PBEsol+DMFT predicts that cubic V6MoGe (Pm-3, cubic) has a largest lasting moment of a d shell in the paramagnet of 0.177 μB, a largest instantaneous moment of a d shell of 1.882 μB and a mass enhancement of the quasiparticles of 1.244. r2SCAN gives monoclinic ordered Cs0.5K1.5LiSb (Pm, monoclinic) a calculated band gap of 1.26 eV. PBEsol gives a slab model of the (11-20) surface of SrIn2SnO6 (ca. 11 Å thick, in the ordered crystal's own setting) an ionization potential of 6.58 eV. TM gives the (100) surface of Pt2NiZn (I4/mmm) (7.8 Å film) a work function of 5.06 eV.